{"compound": "aminated monoclinic HfO2(001), with 3.8 bridging NH2 and 3.8 bridging OH per nm²", "system": "reaction MoOCl4 → MoOCl3* + Cl*, 1.06 nm² cell", "method": "rev-vdW-DF2//r2SCAN+rVV10", "remark": "r2SCAN+rVV10 missed its lab check on barriers; the saddle may be that of another motion; the slab has a lower form", "energy barrier with respect to the adsorbed state [eV]": 0.06, "ETS relative to the separated reactants [eV]": -0.89}